First-principles data

r²SCAN+rVV10 gives CO2 on the unpassivated, Ti-terminated (111) surface of TiN (intact molecule, surface coverage 1.08 nm^-2) (remark: the slab's magnetism is unchecked; the slab's magnetism is probably much exaggerated; at best metastable, as a reacted form is lower in r2SCAN+rVV10) a minimum O-Ti distance between adsorbate O and surface Ti of 2.15 angstrom, a minimum C-Ti distance between adsorbate C and surface Ti of 2.12 angstrom and a largest-magnitude change in C-O bond length on adsorption (signed) of 0.210 angstrom.

r²SCAN+rVV10 predicts that acetic acid adsorbed on fluorinated rutile TiO2(110), with 5.2 terminal F and 5.2 bridging F per nm² (intact molecule, surface coverage 0.87 nm^-2) (remark: the surface is metastable, as it has a lower form) has a minimum O-Ti distance between adsorbate O and surface Ti of 2.09 angstrom, a shortest H···F hydrogen-bond distance (adsorbate O-H donor) of 1.77 angstrom, a largest-magnitude change in C-O bond length on adsorption (signed) of -0.051 angstrom, a largest-magnitude change in O-H bond length on adsorption (signed) of 0.017 angstrom and a largest change in carbon-carbon bond length on adsorption of -0.015 angstrom.

optB88-vdW gives Si(OEt)4 adsorbed on bare C54-TiSi2(001) (intact molecule, surface coverage 0.64 nm^-2) (remark: the thin slab distorts; the surface is metastable, as it has a lower form) a minimum O-Ti distance between adsorbate O and surface Ti of 2.02 angstrom.